r2SCAN+rVV10 gives CdBr2·2H2O (C2/m) an energy separation ΔE to the next valence band of 0.47 eV.
r2SCAN+rVV10 gives AsCdPSr2 (Cmc2_1) an energy separation ΔE to the next valence band of 0.08 eV.
r2SCAN+rVV10 gives Ag2Ba3Te4 (C2/m) an energy separation ΔE to the next valence band of 0.00 eV.
r²SCAN predicts that HgNb2O9Ra3 (P-3m1) has an energy separation ΔE to the next valence band of 0.00 eV.
r2SCAN+rVV10 gives Rb2KSbSe4 (I-42m) an energy separation ΔE to the next valence band of 0.00 eV.
r2SCAN+rVV10 predicts that CuGa2AsTe2 (I-4m2) has an energy separation ΔE to the next valence band of 0.00 eV.
r²SCAN gives ternesite (calcium sulfosilicate) an energy separation ΔE to the next valence band of 0.00 eV.
r2SCAN+rVV10 predicts that C13H13BrO4S (P-1) has an energy separation ΔE to the next valence band of 0.18 eV.